diamond(100)(2×1) with each dimer atom capped by one F, etch step (*C)2(*CF)CF + F(g) → (*C)2CF2 + *CF• (F• breaking the C-C dimer bond), simulation cell with a 1.01 nm² cross-section parallel to the surface
functional: r2SCAN+rVV10
C-F separation at the saddle point (bond formed in the reaction): 1.91 Å
C-C distance at the transition state, a bond that the reaction breaks: 2.11 Å
lower bound on the imaginary frequency of the transition state: 269 cm-1